Calculated properties

PBEsol run on cubic Ag8 O1 S3 (space group F-43m) finished: volume per atom = 23.2 A^3/atom